Simulation summary

* NbBi₂AgO₆ (space group P2₁/c): DFT-HSE06 calculated band gap 3.08 eV
* Mo₂MgAg₄Te₈O₂₄ (space group P1): DFT-HSE06 calculated band gap 2.45 eV
* MnSrSi₄O₁₀ (space group P4/ncc): DFT-HSE06 calculated band gap 3.74 eV
* tetragonal WCaO₄: DFT-HSE06 calculated band gap 5.71 eV
* C₆H₅AlO₆P₂ (space group P2₁/c): DFT-HSE06 calculated band gap 4.98 eV
* Ga₂Sr₅F₁₆ (space group Ccce): DFT-HSE06 calculated band gap 8.71 eV
* Bi₂Po₂S (space group R-3m): DFT-HSE06 calculated band gap 0.32 eV
* Zn₁₃Mg (space group Fm-3c): DFT-r2SCAN calculated band gap 0.00 eV
* TaMnBa₂O₆ (space group I4/mmm): DFT-HSE06 calculated band gap 2.55 eV
* ScAcO₂S (space group P4mm): DFT-HSE06 calculated band gap 4.51 eV
* GaSc₆S₄ (space group Cmcm): DFT-HSE06 calculated band gap 0.00 eV
* Bi₂TbLi₃ (space group P-3m1): DFT-HSE06 (remark: 4f levels left out) calculated band gap 0.00 eV
* Sr2As2S5 (space group Pca21): DFT-HSE06 calculated band gap 2.02 eV
* C₂₆H₃₀I₆N₄S₂ (space group P-1): r²SCAN+rVV10 calculated band gap 2.05 eV
* TlNa₅O₄ (space group Pbca): DFT-HSE06 calculated band gap 2.55 eV
* TaLi₆NaO₆ (space group R-3m): DFT-HSE06 calculated band gap 5.50 eV
* Rh₃FeZr₄ (space group P4/mmm): DFT-r2SCAN calculated band gap 0.00 eV
* CoLaCaO₄ (space group I4mm): r²SCAN+U calculated band gap 1.48 eV
* CsEr6CI12 (space group R-3): DFT-HSE06 (remark: 4f levels left out) calculated band gap 0.92 eV
* GdN₃O₉ (space group P2₁/c): DFT-HSE06 calculated band gap 5.34 eV
* PaY₂Cs₃Se₆ (space group C2/m): DFT-HSE06 calculated band gap 0.00 eV
* Sm₂LaRb₃S₆ (space group C2/m): DFT-HSE06 (remark: 4f levels left out) calculated band gap 3.26 eV
* Rb2NaTmCl6 (space group Fm-3m): r²SCAN+rVV10 (remark: 4f levels left out) calculated band gap 5.86 eV
* Bi2WO6 (space group Aea2): DFT-HSE06 calculated band gap 3.32 eV